Computed values

When V at the Σ11 symmetric tilt grain boundary of bcc Mo with boundary plane (332) and tilt axis [1-10] (substituting for Mo 2.5 Å from the boundary plane, one solute atom per 0.93 nm²) is calculated with r²SCAN (remark: this method missed its lab check), the segregation energy from substitutional solution in bulk molybdenum (negative when the solute is bound) is 0.21 eV.